Simulation summary

When europium borate [P-1] is calculated with HSE06, the calculated E<sub>g</sub> is 2.81 eV.
We ran r2SCAN+rVV10 on NpI<sub>3</sub>Br [Cmcm] and found that its calculated E<sub>g</sub> is 0.97 eV.
When NiHf2S4 [Fd-3m] is calculated with HSE06, the calculated E<sub>g</sub> is 0.00 eV.
We ran HSE06 on Cr<sub>2</sub>MnAl [P4mm] and found that its calculated E<sub>g</sub> is 0.00 eV.
We ran HSE06 on Ni2FeGe [P21/m] and found that its calculated E<sub>g</sub> is 0.00 eV.
We ran HSE06 on CrCoAs<sub>2</sub> [Pmn2<sub>1</sub>] and found that its calculated E<sub>g</sub> is 0.00 eV.
We ran HSE06 on La<sub>2</sub>H<sub>2</sub>I<sub>3</sub>Cl [P3m1] and found that its calculated E<sub>g</sub> is 4.16 eV.
We ran r2SCAN on Rb<sub>8</sub>Au<sub>5</sub>Br [I-4] and found that its calculated E<sub>g</sub> is 0.00 eV.
When CsInGeCl<sub>6</sub> [P312] is calculated with r2SCAN+rVV10, the calculated E<sub>g</sub> is 3.27 eV.
We ran r2SCAN on Ni<sub>4</sub>ZnSn [C2/m] and found that its calculated E<sub>g</sub> is 0.00 eV.
When Na<sub>2</sub>TiSnCl<sub>8</sub> [P2/m] is calculated with HSE06, the calculated E<sub>g</sub> is 0.91 eV.
We ran HSE06 on Na<sub>3</sub>RuBr<sub>7</sub> [Cm] and found that its calculated E<sub>g</sub> is 1.57 eV.
When Zr<sub>3</sub>NiIrAuAl<sub>3</sub> [P-6] is calculated with r2SCAN, the calculated E<sub>g</sub> is 0.00 eV.
When La3AgSiSe7 [P63] is calculated with HSE06, the calculated E<sub>g</sub> is 2.36 eV.
We ran HSE06 on Ba4Nb2WO12 [R3m] and found that its calculated E<sub>g</sub> is 4.18 eV.
When MgAg<sub>4</sub>Zn<sub>2</sub>Ga<sub>2</sub> [C2/m] is calculated with r2SCAN, the calculated E<sub>g</sub> is 0.00 eV.